Simulation summary

At the rev-vdW-DF2 level, the reaction Nb(N(CH3)2)2* + H* → Nb(N(CH3)2)* + HN(CH3)2* on Si-terminated NbSi2(10-12) shows a Nb–N distance in the transition state, breaking bond of 3.66 Å, a d_TS(N-H), forming bond of 1.57 Å, a magnitude of the imaginary vibrational wavenumber at the saddle point, slab kept rigid of 893 cm^-1, a q_ads(TS), net Bader charge of -0.13 e and a ZPE correction to the forward barrier of -0.12 eV.